Simulation summary

## Sc<sub>4</sub>TiVNi<sub>6</sub> in C2/m, pressure: 5 GPa
HISS results
volume per atom: 14.2 A^3/atom

## LaMnFeSi2 in I-4m2
PBEsol+DMFT results
largest lasting magnetic moment of any d shell in the paramagnetic regime: 2.954 μ_B
max. instantaneous d moment: 3.257 μ_B

## VCuZn<sub>6</sub> in P4/mmm
r²SCAN results
min. optical phonon freq. at Γ (imag. as negative): 96.82 cm^-1

## Rb<sub>2</sub>AuBr in R-3m
GGA-PBEsol results
formation energy per atom: -0.95 eV/atom